CaLaSi2 (Cmcm), (001) surface, 16.4 Å film by HSE06 hybrid DFT => WF 3.70 eV
intermetallic FeBi2(101) slab (I4/mcm), 4.4 Å film by DFT (PBEsol) => WF 3.88 eV
intermetallic Mo2Pd3(101) slab (I4/mmm), 8.1 Å film by vdW-DF3-opt2 => WF 4.82 eV
intermetallic W4Ni3(010) slab (Cm), 6.6 Å film by WC (remark: doubtful: the cell's symmetry or starting geometry may have kept it from a lower structure) => WF 3.92 eV
intermetallic MgZrZn2(110) slab (P4/mmm), 10.9 Å film by r2SCAN+SOC => WF 3.86 eV
intermetallic ZrAuGa(010) slab (Pnma), 8.0 Å film by HSE06 hybrid DFT => WF 4.17 eV
intermetallic MgScPd4Sn2(11-20) slab (R-3m), 9.1 Å film by DFT (PBEsol) => WF 4.14 eV
titanium indium carbide (Ti4In2C) (I41/amd), (001)-oriented surface, 12.7 Å film by r2SCAN meta-GGA => WF 4.07 eV
vanadium cobalt nickel silicide (V2CoNi2Si4) (P3m1), (11-20)-oriented surface, 3.8 Å film by DFT (PBEsol) => WF 4.57 eV
Si2Te, point defect Cl_Te in a sheet, 1 in 8 by PBEsol+D3 (remark: doubtful) => WF 3.90 eV
hafnium nickel silicide (HfNi2Si2) (P4/nmm), (100)-oriented surface, 3.7 Å film by vdW-DF2 => WF 4.69 eV
Ir5RhAl6 (Cmmm), (010) surface, 19.0 Å film by HSE06 hybrid DFT => WF 5.16 eV
intermetallic Ru2NiAl3(110) slab (P4/mmm), 6.3 Å film by MGGAC => WF 4.90 eV
LaY4Al2 (R-3m), (11-20) surface, 8.0 Å film by r2SCAN meta-GGA => WF 3.41 eV
lanthanum gold arsenide (La3Au2As4), slab model of the (010) surface, about 8 Å thick (on the ordered crystal's own axes), with P for the outermost As by HSE06 hybrid DFT (remark: doubtful: this k-mesh is coarse for a metal) => WF 3.79 eV
barium iridium oxide (Ba2IrO3) (Immm), (010)-oriented surface, 6.0 Å film by r2SCAN meta-GGA => WF 3.10 eV